Computed values

PBEsol+SOC predicts that MoCr3Rh4 (I4/mmm, tetragonal) (remark: not the ground state) has a density of states within about 0.2 eV of the Fermi energy of 0.833 states/eV per atom, a maximum atom-resolved spin moment of 0.858 Bohr magnetons and a magnitude of the largest atomic orbital magnetic moment of 0.007 Bohr magnetons.
HSE12s gives the (0 1 0) surface of Co4Ni (Immm, orthorhombic) (7.0 Å thick layer) (remark: doubtful: the cells may be in different spin or electronic states, so their differences needn't come from the stated change) a density of states within about 0.2 eV of the Fermi energy of 0.220 states/eV per atom, a spin polarisation in the vicinity of the Fermi level of 11.52 % and a maximum atom-resolved spin moment of 2.435 Bohr magnetons.
HSE gives the (110) surface of CaZn2Al2 (P4/nmm) (8.3 Å film) (remark: doubtful) a density of states within about 0.2 eV of the Fermi energy of 0.364 states/eV per atom.
LDA predicts that the (10-11) surface of hexagonal zirconium(II) oxide (P-62m, hexagonal) (10.4 Å thick layer) has a density of states within about 0.2 eV of the Fermi energy of 0.287 states/eV per atom.
PBEsol+SOC predicts that MnNiS4 (C2/m, monoclinic) has a density of states within about 0.2 eV of the Fermi energy of 0.421 states/eV per atom, a maximum atom-resolved spin moment of 2.676 Bohr magnetons and a magnitude of the largest atomic orbital magnetic moment of 0.003 Bohr magnetons.
GGA-PBEsol gives the (1 0 1) surface of Zr4GaSi (P4/mcc, tetragonal) (4.1 Å thick layer) a density of states within about 0.2 eV of the Fermi energy of 1.352 states/eV per atom.
MS-B86bl gives ScAgZn2 (F-43m) a density of states within about 0.2 eV of the Fermi energy of 0.401 states/eV per atom and a mean Fermi velocity ⟨vF⟩ of 6.170 10⁵ m/s.
HSE gives the (1 1 0) surface of TiTa2Ru5Al2 (P4/mmm, tetragonal) (8.7 Å thick layer) a density of states within about 0.2 eV of the Fermi energy of 0.476 states/eV per atom.